Calculated properties

| compound | symmetry | system | theory | remark | isotropic hyperfine interaction with the oxygen-17 nucleus [MHz] | anisotropic part b of the ¹⁷O hyperfine interaction (A∥ = a_iso + 2b) [MHz] |
|---|---|---|---|---|---|---|
| monoclinic hafnia | No. 14 | palladium substituting for hafnium, charge -1, spin 1/2, about C1 symmetry, nucleus: O with 3 Hf at 2.07 to 2.18 Å and 1 Pd at 2.24 Å, 2.24 Å from the atom with the most spin | r2SCAN on HSE06 geometries | in a test radical the isotropic part was over 25% off the all-electron value | -75.9 | -16.5 |